DD-r2SCANH with spin-orbit coupling predicts that Cs2GeCl4 in Cmcm, no. 63 has a difference between the lowest direct and fundamental band gaps (E_dir − Eg) in DD-r2SCANH of 0.01 eV.
r²SCAN predicts that Ag3TaTe4 in P-43m, no. 215 has a magnetic moment of 0.00 μ_B/atom.
HSE06+D3 gives TlOH in Cmc21, no. 36 a magnetic moment of 0.00 μ_B/atom.
r²SCAN predicts that PdBi2 in Fm-3m, no. 225 has a resistivity ρ at 300 K of 11.5 μΩ-cm.
r²SCAN predicts that BaPtSn3 in I4mm, no. 107 has a magnetic moment of 0.00 μ_B/atom.
HSE predicts that huntite-type YSc3(BO3)4 has a calculated energy gap of 6.61 eV.
r²SCAN predicts that Y2Pt3 in Immm, no. 71 has a volume of 20.7 Å³ per atom.
r2SCAN+D4 gives Zn2(CN2)Cl2 in C2/m, no. 12 a Vzz(N) of -3.66 10²¹ V/m², a N quadrupolar asymmetry parameter ηQ of 0.10 and a ¹⁴N NQR frequency ν_+ of 1.401 MHz.
r²SCAN gives scheelite-type YAsO4 an electronic contribution to the dielectric constant of 3.69, a frequency of the lowest Γ-point optical mode of 157 cm-1, a max. Gamma-point phonon frequency (incl. LO/TO splitting) of 892 cm-1 and an average frequency ω_avg of the polar lattice vibrations of 227 cm-1.
r2SCAN+rVV10 predicts that Hf2NbIn in P4/mmm has a calculated energy gap of 0.00 eV.
an independent-particle absorption spectrum (r2SCAN+rVV10, shifted to HSE06's gap) predicts that NaNbO2 in P63/mmc has a birefringence value (Δn) at λ = 589 nm of 1.236, a refractive index at a wavelength of 589 nm of 2.97 and a calculated offset of the absorption edge above Eg of 0.29 eV.
r²SCAN gives Hf6NiSb2 in P-62m, no. 189 a root-mean-square Fermi speed ⟨v_F²⟩^(1/2) of 3.95 10⁵ m/s.
r²SCAN gives Y3NiC4 in Immm a hyperbolic bandwidth of 0.00 eV, a C* value in CIELAB colour space of 6, a color coordinate L* of 69, a CIELAB a* of 1, a b* value of 6 and a smallest principal value of ħω_p of 1.89 eV.
r²SCAN gives CaTc2Si2 in I4/mmm a crystallographic density Dx of 5.58 g/cm^3, a cohesive energy of the solid of 5.28 eV/atom and an electronic density of states at the Fermi level N(EF) of 0.488 per eV per atom.
r2SCAN+rVV10 gives SbSCl in Pnma, no. 62 a mh* along the heaviest direction of 1.34 m0, a hole density-of-states effective mass of 1.29 m0, an energy separation to the next band at the valence band maximum of 0.63 eV and a minimum energy spacing between the highest and second-highest valence bands near the band edge of 0.39 eV.
r2SCAN+rVV10 gives Li2GaBi in Fm-3m, no. 225 a magnetic moment of 0.00 μ_B/atom.
r2SCAN+rVV10 gives Hg2PCl2 in C2/m, no. 12 a crystallographic density Dx of 7.09 g/cm^3, an energy above the lowest-energy combination of other phases of -15 meV atom⁻¹ and a cohesive energy of the solid of 2.16 eV/atom.
HSE gives TeO2 in P21/c, no. 14 a calculated energy gap of 3.34 eV. In experiments on TeO2 (α, P41212), the optical gap is 3.75 eV.
r²SCAN predicts that Li2MgAu3 in P4/mmm, no. 123 has a magnetic moment of 0.00 μ_B/atom.
r2SCAN+rVV10 predicts that Tl2PbBi2O6 in P-3, no. 147 has a formation energy from the elements of -1.05 eV/atom.
HSE predicts that SnGe2O6 in P-31m, no. 162 has a calculated energy gap of 3.54 eV.
DD-r2SCANH with spin-orbit coupling gives CsSn2Cl5 in I4/mcm, no. 140 a difference between the lowest direct and fundamental band gaps (E_dir − Eg) in DD-r2SCANH of 0.10 eV.
HSE gives NaCo(CO3)2 in P-3 a calculated energy gap of 4.14 eV.
r2SCAN+rVV10 predicts that Rb2TlSbI6 in I4/m, no. 87 has a volume of 46.0 Å³ per atom.
r²SCAN gives HfRe in Pm-3m, no. 221 a formation energy from the elements of -0.34 eV/atom.
GGA-PBEsol predicts that Sc2AlSi3 in Amm2, no. 38 (wavelength: 633, thickness: 10) has a smallest principal value of ħω_p of 4.09 eV, a power reflection coefficient at 633 nm of 59 %, a negative of the ratio of the real to the imaginary part of the permittivity at 633 nm of 0.07, a color coordinate L* of 80, a CIELAB a* of 1 and a b* value of 4.
r2SCAN+rVV10 predicts that WB2O6 in Cm, no. 8 has a formation energy from the elements of -2.40 eV/atom.
r2SCAN, from the Fermi surface predicts that antiperovskite Mn3RhN has a mean plasma frequency of 3.30 eV.
r²SCAN predicts that monoclinic Rb2MoO4 (remark: without LO-TO splitting) has a top zone-centre optical mode of 906 cm-1.
r2SCAN+rVV10 predicts that Ag2CdGeSe4 in I-4, no. 82 has a volume of 26.0 Å³ per atom.
PBE with independent particles and HSE06's gap predicts that KGaS2 in I-42d, no. 122 (gap: HSE06, wavelength: 1064, thickness: 500) has an independent-particle electronic dielectric constant of 4.50.
G0W0 from r2SCAN (with r2SCAN's spin-orbit coupling added) predicts that Ba2NH in R-3m, no. 166 has a calculated minimum direct band gap (G0W0+SOC) of 2.33 eV and a calculated difference between the direct and fundamental band gaps (G0W0+SOC) of 0.29 eV.